{"formula": "cobalt aluminide", "sg": "Pm-3m", "case": "free-standing 4.99 nm thick (110) film, 25 monolayers", "xc": "r²SCAN on rescaled PBEsol geometries", "N(E_F) [states/(eV atom)]": 0.321}
{"formula": "scandium trialuminide", "sg": "Pm-3m", "case": "free-standing 1.88 nm thick (110) film, atomic layers: 13, termination: Al on both faces", "xc": "PBEsol on rescaled r²SCAN geometries", "N(E_F) [states/(eV atom)]": 0.457}
{"formula": "molybdenum phosphide", "sg": "P-6m2", "case": "free-standing 1.11 nm thick (0001) film, atomic layers: 7, termination: Mo on both faces", "xc": "RPBE on rescaled r²SCAN geometries", "N(E_F) [states/(eV atom)]": 0.925}
{"formula": "tungsten disilicide", "sg": "I4/mmm", "case": "free-standing 0.78 nm thick (001) film, slab of 6 atomic layers cleaved to leave Si 1.29 Å above the underlying W plane on each face", "xc": "RPBE on rescaled r²SCAN geometries", "N(E_F) [states/(eV atom)]": 0.724}
{"formula": "Pt2Al3 intermetallic", "sg": "P-3m1", "case": "antisite disorder, LRO parameter 0.75, ordered = 1, random = 0", "xc": "LDA on PBEsol geometries", "N(E_F) [states/(eV atom)]": 0.24, "total energy per atom referenced to the perfect lattice [eV per atom]": 0.200}
{"formula": "IrAl intermetallic", "sg": "Pm-3m", "case": "free-standing 1.95 nm thick (100) film, atomic layers: 13, termination: Al on both faces", "xc": "PBEsol on rescaled r²SCAN geometries", "remark": "the relaxation wasn't fully converged", "N(E_F) [states/(eV atom)]": 0.375}
{"formula": "Ru", "sg": "P63/mmc", "case": "free-standing 0.47 nm thick (10-10) film, 4 atomic layers, both faces Ru-terminated and cut 0.78 Å above the next layer", "xc": "r2SCAN", "N(E_F) [states/(eV atom)]": 1.36}
{"formula": "NbP", "sg": "I41md", "case": "free-standing 1.25 nm diameter [110] nanowire, 36 atoms per repeat, as Nb18P18", "xc": "r2SCAN", "remark": "partly reconstructed from the ideal cut; magnetic here, unlike the bulk, perhaps spuriously; functionals differ widely on its moments; its moments gain little, and may vanish with more k-points", "N(E_F) [states/(eV atom)]": 0.280}